r²SCAN on HSE06 geometries run on 4H-carborundum (P63mc), B-for-C substitution adjacent to interstitial C, 4H polytype, charge 0, spin 1/2, on the quasi-cubic site of C, about Cs symmetry, nucleus: C with 1 B at 1.39 Å and 2 Si at 1.77 Å, with the most spin (remark: this charge is never the stable one; in a test radical the isotropic part was over 25% off the all-electron value) finished: isotropic ¹³C hyperfine coupling a = 93.1 MHz, axial ¹³C hyperfine coupling b (A∥ = a + 2b) = 46.2 MHz
r²SCAN on HSE06 geometries run on cubic diamond (carbon), substitutional O dopant, charge +1, spin 1/2, about C3v symmetry, nucleus: C with 4 C at 1.48 to 1.54 Å, 1.48 Å from the atom with the most spin, mean of 3 alike (remark: in a test radical the isotropic part was over 25% off the all-electron value) finished: isotropic ¹³C hyperfine coupling a = -28.1 MHz, axial ¹³C hyperfine coupling b (A∥ = a + 2b) = 1.15 MHz
r²SCAN on HSE06 geometries run on beta-Si3N4 (P63/m), Al on Si's site next to C on N's site, charge +1, spin 1/2, on the N site with 3 Si at a mean 1.73 Å, about C1 symmetry, nucleus: C with 1 N at 1.54 Å, 2 Si at 1.93 Å and 1 Al at 2.26 Å, part of the defect and with the most spin (remark: in a test radical the isotropic part was over 25% off the all-electron value) finished: isotropic ¹³C hyperfine coupling a = 117 MHz, axial ¹³C hyperfine coupling b (A∥ = a + 2b) = 60.2 MHz